compound  symmetry  system  method  remark  result
uncovered (110) surface of TiO2 with the rutile structure  -  ordered monolayer of the sulfonic acid C18H38O3S (R-SO3H → RSO3* + H*, R = octadecyl, H* on a surface anion)  r²SCAN+rVV10 on rev-vdW-DF2 geometries  not checked against measurements; sensitive to the slab's thickness; a small difference, which magnifies errors  ΔE per added molecule (2.61 → 3.49 molecules/nm², ΔE < 0 favorable) -2.5 eV
a-SiO2 (4.1 OH/nm²)  -  band of the Si-O stretch of O bonded to Hf and Si (mixed with the C-C stretch of CH3 bonded to C; the higher in wavenumber of 2 such; one mode per cell) at the reacting site before the step (O)2Hf(NEtMe)2* + H2O → (O)2Hf(NEtMe)(OH)* + HNEtMe (earlier: Hf(NEtMe)4 binds at O-H and loses NEtMe as HNEtMe, then the grafted group loses NEtMe as HNEtMe to another O-H), cell area 1.5 nm²  DFT-PBEsol  such values missed their lab check in r2SCAN+rVV10; one small patch, and a learned potential made the glass  harmonic frequency 1052 cm^-1
gaseous GeMeI  -  name: iodo(methyl)germanium  G0W0@ωB97X-D3(BJ)//ωB97X-D3(BJ)  -  negative of the energy of occupied level 1 relative to vacuum, counted from the highest, degenerate levels grouped 8.8 eV; negative of the energy of occupied level 2 relative to vacuum, counted from the highest, degenerate levels grouped 9.9 eV; negative of the energy of occupied level 3 relative to vacuum, counted from the highest, degenerate levels grouped 11.1 eV; negative of the energy of occupied level 4 relative to vacuum, counted from the highest, degenerate levels grouped 14.5 eV; negative of the energy of occupied level 5 relative to vacuum, counted from the highest, degenerate levels grouped 16.0 eV
amorphous In-Ga-Zn oxide (In:Ga:Zn = 3:1:1)  -  In atom (bonded to 6 O; 2.63 Å from the defect) at an O vacancy holding two H (charge +2; as one H on metal and a hydroxyl; the missing O was bonded to 1 In and 2 Ga; nearest metals Ga at 1.9 Å, Ga at 2.2 Å, In at 2.8 Å, In at 3.4 Å and In at 3.5 Å)  LAK on r²SCAN geometries  such values missed their lab check, which had only other elements; a learned potential made the glass  C_Q(¹¹⁵In) -233 MHz
amorphous In-Zn oxide (In:Zn = 1:1)  -  O atom (bonded to 1 In and 2 Zn; 2.74 Å from the defect) at interstitial H (charge +1; as a hydroxyl; nearest metals In at 2.4 Å, Zn at 2.4 Å, In at 2.7 Å, Zn at 2.7 Å and In at 2.7 Å)  DFT-r2SCAN  such values missed their lab check; a learned potential made the glass  ¹⁷O quadrupolar coupling constant C_Q 2.19 MHz; η (EFG) 0.18
substitutional Al on the Hf site in an a-HfO2/a-SiO2 stack between TiN(001) electrodes with an excess of 1.7 O per nm²  -  5.8 Å from the electrode's outer plane at interface 1 (with the amorphous HfO2), in the amorphous HfO2, at a site bonded to 7 O, 8.6×10¹³ per cm²  LAK  one site in one model  electrons donated by the defect to the electrode (Bader) -0.51; atoms-in-molecules (AIM) net charge on the aluminum atom 2.58 e
cluster of 6 Zn atoms on freestanding single-layer MoS2 with one S vacancy per 16 top-layer S sites  -  no chemical reaction with the support  rev-vdW-DF2  the same calculation in r2SCAN+rVV10 missed its lab check; only one of the forms has an atom in the vacancy; a larger cell may hold a lower, longer shape  E(heaped or upright) − E(flat-lying) -0.73 eV
wurtzite AlN  -  Pt on the Al site (PtAl), charge +2, spin 1/2, about Cs symmetry, nucleus: Al with 4 N at 1.86 to 1.90 Å, 3.23 Å from the atom with the most spin, mean of 2 alike  DFT-HSE06  -  quadrupole coupling constant C_Q(²⁷Al) 5.84 MHz; quadrupole asymmetry parameter 0.50; atomic spin population (Voronoi partitioning) 0.011 electrons; site-projected net spin of p character (PAW sphere) 0.002 electrons; integrated d spin density inside the atomic PAW sphere 0.004 electrons
a-GeSe2  -  reaction Ge-Se + HF → Ge-F + H-Se of one molecule with one Ge-Se bond, for one 2.44 Å Ge–Se bond chosen for its low-energy transition state, attacked Ge coordinated by 2 Se, leaving Se by 2 Ge, Ge–Se–Ge angle 94°  PBE0-D3(BJ) on r²SCAN+rVV10 geometries  a learned potential made the glass; the attacked bond doesn't fully break  calculated transition-state band gap at Γ 2.36 eV; calculated product-state energy gap of the cell at the Gamma point 2.51 eV
layered hexagonal (held flat) AlN with Zn on 16.7% of the cation sites and Hf on 16.7% of the cation sites  -  clamped to the wurtzite phase's (0001) plane at 0% biaxial strain, one quasi-random Al32Zn8Hf8N48 cell  DFT (LDA)  not checked against measurements  unit-cell dimension a 3.193 Å; c 4.553 Å
ordered In0.5Al0.5P  No. 115  Ti on the Al site (TiAl)  DFT-r2SCAN  -  titanium Bader net charge at a total defect charge of +1 1.65 e; titanium Bader net charge at a total defect charge of 0 1.53 e; titanium Bader net charge at a total defect charge of -1 1.34 e
IrCl(CO)3 adsorbed on an IrSi(011) slab (axes b < a < c), Si-terminated and precovered with 7.6 I per nm²  -  surface cell area 1.57 nm²  r²SCAN+rVV10//rev-vdW-DF2  the same calculation in rev-vdW-DF2 missed its lab check on clean surfaces; an adsorbed state may be short-lived; it may split as it lands; it binds differently on the clean surface  change in adsorption energy relative to the clean surface (positive = weaker binding) 2.73 eV